Simulation summary

[DFT (LDA)] PbSiF6 (R-3), -1% biaxial strain in the (10-10) plane: volume = 12.4 Å³/atom
[PET-OMat-S (machine-learned potential)] monoclinic ordered GaAs0.5P0.5 (No. 8), [001] axis strained uniaxially by -2%: energy relative to the unstrained cell = 4.008 meV/atom, uniaxial stress, positive in tension = -2.901 GPa
[DFT (PBEsol)] BaCdF2Cl2 (R-3m), on the lattice of BaHgF2Cl2 (remark: without LO-TO splitting): highest zone-center phonon frequency = 330 cm-1
[RPBE] orthorhombic Ga2BP3 (No. 44), +3% (001) biaxial strain, out-of-plane dimension fixed: mean electron effective mass = 0.34 m_e
[PET-OMAD-S (machine-learned potential)] kesterite Cu2ZnSnSe4 (No. 82), [001] axis strained uniaxially by -1.5%: energy relative to the unstrained cell = 0.598 meV/atom, uniaxial stress, positive in tension = -0.553 GPa
[MACE-MPA-0 (machine-learned potential)] orthorhombic Sr2PbHfO6 (No. 25) (remark: without LO-TO splitting): highest zone-center phonon frequency = 695 cm-1
[DFT (r2SCAN)] Ta2WRu (P4/mmm), +3% uniaxial strain along [110]: lowest optical phonon at the zone centre (negative if imaginary) = 85.84 cm⁻¹
[PET-OMAD-S (machine-learned potential)] cryolite-type Na3ScCl6: volume = 23.3 Å³/atom